Calculated properties

a mean-field microkinetic model on r2SCAN+rVV10//rev-vdW-DF2 (worse than guessing on published processes) run on thermal (plasma-free) ALD of Mo on Mo(111), MoCl5 + CH3OH chemistry, doses: 10 Pa for 2 s then 100 Pa for 10 s, with 5 s purges (remark: this model missed its lab check; saturation is unsure, as dense layers rebuild the surface; etching; that may be false, as this functional puts deposition too far uphill) finished: net number of Mo atoms deposited per unit area per cycle at 400 °C = -2.5 atoms/nm²
B2GP-PLYP-D3(BJ)//ωB97X-D3(BJ) run on dissociative electron ionisation of an isolated VCl2 molecule into VCl⁺, atomic chlorine and 2 outgoing electrons (remark: not checked against measurements) finished: thermochemical threshold at 0 K = 12.16 eV
scalar-relativistic LDA run on isolated neutral Be–Na atom pair, lowest potential curve found, separated-atom asymptote set to zero (remark: not checked against measurements) finished: V(r = 0.25 Å) = 706.0 eV, V(r = 0.3 Å) = 495.4 eV, V(r = 0.35 Å) = 369.0 eV, V(r = 0.4 Å) = 277.7 eV, V(r = 0.45 Å) = 208.7 eV, V(r = 0.5 Å) = 157.0 eV
rev-vdW-DF2//r2SCAN+rVV10 run on OH-terminated amorphous HfO2 (6.7 OH nm⁻²), reaction O-H* + SiMe3(OMe) → O-SiMe3* + MeOH (SiMe3(OMe) = methoxytrimethylsilane), A = 1.19 nm² per cell (remark: not checked against measurements; one patch of a glass that a learned potential made) finished: reaction energy from the separated reactants to the adsorbed products = -0.88 eV, reaction energy including product desorption, relative to the separated reactants = -0.24 eV, product desorption energy = 0.63 eV
r2SCAN + T-matrix and Boltzmann transport run on zinc blende carborundum, Cd substituting for C, defect charge +1, spin moment 3 μ_B, concentration 1·10²⁰ cm⁻³, neglecting scattering by free electrons and holes (remark: this method missed its lab check on dopants that give free carriers; the defect's scattering is probably a little low; leaves out scattering by the defect's spin or reorientation; may not be converged in the phonon mesh) finished: phonon thermal conductivity k_ph at 300 K for a Casimir length of 20 nm = 28.6 W m⁻¹ K⁻¹, phonon thermal conductivity k_ph at 300 K for a Casimir length of 100 nm = 61.8 W m⁻¹ K⁻¹, phonon thermal conductivity k_ph at 300 K for a Casimir length of 1000 nm = 102 W m⁻¹ K⁻¹
PBEsol on HSE06 geometries run on hexagonal gallium mononitride, Ga on the N site, charge +1, spin 3/2, about C3v symmetry, nucleus: N with 4 Ga at 1.92 to 1.95 Å, 3.23 Å from the atom with the most spin, mean of 3 alike finished: isotropic ¹⁴N hfcc = 5.13 MHz, ¹⁴N anisotropic hyperfine constant b (A∥ = a + 2b) = 1.36 MHz, e²Qq/h (¹⁴N) = 0.55 MHz, net spin within the atom's Voronoi cell = 0.083 electrons
optB88-vdW//rev-vdW-DF2 run on the reaction Ir(acac)(CO)2* → Ir(CO)2* + acac* on Ir(111), acac: acetylacetonate (remark: this method puts whole depositions too far uphill) finished: surface reaction energy ΔE, each adsorbate in its own cell = 0.43 eV
CCSD(T)//ωB97X-D3(BJ) run on dissociative electron ionisation of an isolated SiF(NH2) molecule into Si(NH2)⁺, atomic fluorine and 2 outgoing electrons (remark: not checked against measurements) finished: thermochemical threshold at 0 K = 13.16 eV
r2SCAN run on amorphous multicomponent oxide with In, Ga and Zn cations in a mole ratio of 4:2:3, O atom (bonded to 3 In and 1 Ga; to 2 In and 1 Ga without the defect; 3.56 Å from the defect) at an O vacancy (charge +2; the missing O was bonded to 2 In, 1 Ga and 1 Zn; nearest metals Zn at 2.0 Å, In at 2.2 Å, Ga at 2.3 Å, In at 2.6 Å and Zn at 3.1 Å) (remark: not checked against measurements; a learned potential made the glass; without the cell's charged background, about 0.2 eV higher per unit of positive charge; with the core hole its sign may differ) finished: initial-state O 1s core-level binding energy shift relative to the O average in the defect-free film = 0.50 eV, O 1s binding energy shift in the initial-state approximation, relative to the same atom without the defect = 0.13 eV
RPBE//rev-vdW-DF2 run on AlH2Cp adsorbed on Al/Co-terminated CoAl(110) (remark: the same calculation in rev-vdW-DF2 missed its lab check on binding energies) finished: harmonic-oscillator adsorption free energy at 10 Pa, 200 °C = -0.83 eV, harmonic-oscillator adsorption free energy at 10 Pa, 300 °C = -0.52 eV, harmonic-oscillator adsorption free energy at 10 Pa, 400 °C = -0.22 eV
HSE06 (partly with r2SCAN force constants) + T-matrix and Boltzmann transport run on cubic aluminium arsenide, Li substituting for Al, defect charge -2, carrier-phonon scattering not included (remark: the same calculation in r2SCAN missed its lab check on dopants that give free carriers; the defect's scattering is probably a little low; the change in the bonds probably reaches beyond the atoms calculated) finished: defect density required to reduce the lattice thermal conductivity by 10% at 300 K = 3.9e+18 per cm³, defect density required to reduce the lattice thermal conductivity by 50% at 300 K = 5.3e+19 per cm³
RPBE run on adsorbed Ru monomer on compressively strained Co(0001) (3%, biaxial) (remark: the same calculation in r2SCAN+rVV10 missed its lab check on metal adatoms) finished: E_ad, free-atom reference (negative for exothermic adsorption) = -4.122 eV